1. cubic diamond (C), (1 1 1) face, 10.3 Å thick hydrogen-passivated film: DFT (LDA) electron affinity 1.0 eV
2. ZrSe2, sheet: DFT-PBEsol electron affinity 5.3 eV
3. trigonal SnGe2SeTe2(11-20) surface (P3m1, #156), d_slab = 6.3 Å: HSE06@PBE electron affinity 4.1 eV
4. RbInS2 (I-42d), (110) surface, 10.4 Å film: HSE06@PBE electron affinity 2.8 eV
5. Y4SeSTe4 (Imm2), (100) surface, 4.4 Å film: DFT-r2SCAN electron affinity 5.0 eV
6. rocksalt NaCl(1 1 0) surface, d_slab = 5.9 Å: r2SCAN+D3(BJ) electron affinity 1.5 eV [experiment: NaCl (Fm-3m): electron affinity = 0.5 eV (single crystal, from Ag vacuum threshold minus Ag contact barrier, internal photoemission threshold)]
7. tetragonal AlScGaN3(1 1 0) surface (I4mm, #107), d_slab = 6.5 Å: DFT-PBE electron affinity 2.6 eV
8. 2H-WSSe (P63mc), sheet, 3 layers: rSCAN (remark: doubtful) electron affinity 3.4 eV